DFT results

rev-vdW-DF2 predicts that the transition state for diffusion of O into the Si/Ti-terminated TiSi(210) surface (axes b < c < a, the most weakly bound atom of an adsorbed layer of 10.3 O atoms/nm² (10 per cell), with the others left on the surface, between its most stable site up to 2.15 Å deep and that 2.15 to 4.3 Å deep) has a z(O) − z(top atoms of clean surface) of -2.84 Å, a closest oxygen–silicon contact distance of 1.66 Å, a closest oxygen–titanium contact distance of 1.94 Å, a shortest distance from this oxygen atom to another oxygen atom of the layer of 2.53 Å and a Bader effective charge of O of -1.50 e.